Computed values

[r²SCAN] Sr₇ZrSi₆O₂₁ in R3̄: mean electron effective mass = 0.53 m_e
[r²SCAN+U] K₂Be₃Mn₂F₁₂ in P2₁3: mean electron effective mass = 0.64 m_e
[r²SCAN+rVV10] La₅InSe₈ in I4̄: mean electron effective mass = 0.91 m_e
[r²SCAN] K₂Ir(NH₃)Cl₅ in Pnma: mean electron effective mass = 1.00 m_e
[r²SCAN+rVV10] K₃Sm₂SbTe₆ in C2/m: mean electron effective mass = 1.40 m_e
[r²SCAN+rVV10] C₁₄H₁₆O₅ in P1̄: mean electron effective mass = 26.00 m_e
[r²SCAN] Cu₂FeGeS₄ in Pmn2₁: mean electron effective mass = 13.00 m_e
[r²SCAN+rVV10] Li₂Nb₄O₁₁ in C2/m: mean electron effective mass = 1.60 m_e
[r²SCAN+rVV10] Cs₂RbTlO₃ in C2/m: mean electron effective mass = 0.50 m_e
[r²SCAN+U] LuMnF₇ in P2₁/m: mean electron effective mass = 6.00 m_e
[r²SCAN+rVV10] CdSnP₂ chalcopyrite: mean electron effective mass = 0.08 m_e; vs expt.: electron mass 0.036 m_e (chalcopyrite, 300 K)
[r²SCAN+U] CuMn₄O₈ in C2/m: mean electron effective mass = 2.70 m_e
[r²SCAN+rVV10] Tl₃Mg₂Br₇ in Cmmm: mean electron effective mass = 0.48 m_e
[r²SCAN] HfF4 in P42/m: mean electron effective mass = 2.70 m_e
[r²SCAN] Li₂HgAlF₈ in Cmmm: mean electron effective mass = 4.80 m_e
[r²SCAN+rVV10] C16H10ClNO2 in P-1: mean electron effective mass = 11.00 m_e
[r²SCAN+rVV10] KNbBr6 in F-43m: mean electron effective mass = 1.40 m_e
[r²SCAN] Ba₂CrTaS₆ in R3̄m: mean electron effective mass = 0.88 m_e
[r²SCAN+U] Na₃CoIn₃O₈ in R3̄m: mean electron effective mass = 1.20 m_e
[r²SCAN] LaAlS₃ in Pna2₁: mean electron effective mass = 2.00 m_e
[r²SCAN] kononovite (NaMg(SO₄)F): mean electron effective mass = 0.52 m_e
[r²SCAN] TlSeO₄ in R32: mean electron effective mass = 0.77 m_e
[r²SCAN] Zn3TeO6 in P21/c: mean electron effective mass = 0.26 m_e
[r²SCAN+rVV10] Ag3NbBr2Cl6 in C2/m: mean electron effective mass = 2.30 m_e